formula  symmetry  method  remark  result
film of Fm-3m MgO(100) on P63/mmc MoTe2(0001), fit 2  -  r2SCAN+rVV10  -  ideal work of separation (W_sep) 0.422 J/m2; minimum interfacial distance 3.22 Å; interfacial dipole shift -0.121 eV
F-43m AlSb(110) on F-43m ScAuSn(110)  -  r2SCAN+rVV10 with HSE06 band edges  -  valence-band offset (AlSb minus ScAuSn) -1.22 eV; conduction-band offset (AlSb minus ScAuSn) 0.174 eV
film of P63/mmc V2AlC(0001) on Fm-3m Cu(100), fit 4  -  r2SCAN+rVV10  -  ideal work of separation (W_sep) 4.42 J/m2; minimum interfacial distance 2.47 Å; contact potential difference 0.247 eV
film of Fm-3m Pd(100) on P63mc GaN(10-10)  -  r2SCAN+rVV10  -  minimum interfacial distance 2.05 Å; interfacial dipole shift 0.132 eV
Pa-3 PdSb2(100) on Fm-3m RbH(100), fit 2  -  r2SCAN+rVV10  -  minimum interfacial distance 1.76 Å; interfacial dipole shift 1.53 eV
film of Fm-3m PbS(110) on P2/c ScTaO4(110)  -  r2SCAN+rVV10 with HSE06 band edges  -  valence-band offset (PbS minus ScTaO4) 3.39 eV; conduction-band offset (PbS minus ScTaO4) -1.96 eV
film of P42/mnm IrO2(110) on P42/mnm SnO2(100)  -  r2SCAN+rVV10  this method failed a lab check: work of separation  ideal work of separation (W_sep) 0.897 J/m2
CuNa3O12Ta4  P-4m2  HSE06  -  calculated minimum direct energy gap 1.64 eV; calculated E_gap with SO coupling 1.51 eV
film of Fm-3m NaBr(100) on I4/mmm Sr4As2O(001)  -  r2SCAN+rVV10  -  ideal work of separation (W_sep) 0.381 J/m2; minimum interfacial distance 3.05 Å; interfacial dipole shift 0.0831 eV
In0.4375Ga0.5625P/ZnSe, coherently strained to (110)-oriented GaAs  -  HSE06 with spin–orbit coupling  this method failed a lab check: barrier for electrons  conduction-band offset (ZnSe minus In0.4375Ga0.5625P) -0.0903 eV
film of F-43m ZnSe(111)A on P-3m1 La2O3(0001)  -  r2SCAN+rVV10  -  ideal work of separation (W_sep) 1.13 J/m2; minimum interfacial distance 2.04 Å; interfacial dipole shift 1.14 eV
Fm-3m K2O(110) on Cmc21 Rb2S3(110), fit 2  -  r2SCAN+rVV10  -  ideal work of separation (W_sep) 0.394 J/m2; minimum interfacial distance 2.63 Å; interfacial dipole shift -0.0795 eV
single-layer MoS2 on a Ru(0001) electrode  -  r2SCAN+rVV10 with HSE06 band edges  this method failed a lab check: a barrier's change between two contacts, against spectra  n-type SBH 0.649 eV; p-type SBH 1.43 eV
film of C2/c Ta2O5(100) on Pnma LaFeO3(110)  -  r2SCAN+rVV10  -  ideal work of separation (W_sep) 1.91 J/m2; minimum interfacial distance 1.93 Å; interfacial dipole shift 2.29 eV
Pnma YF3(010) on Fd-3m C(110)  -  r2SCAN+rVV10 with HSE06 band edges  -  valence-band offset (YF3 minus C) -3.84 eV
film of Pmmn CuTe(001) on R-3m CdCl2(0001)  -  r2SCAN+rVV10  -  minimum interfacial distance 3.78 Å; interfacial dipole shift 0.0305 eV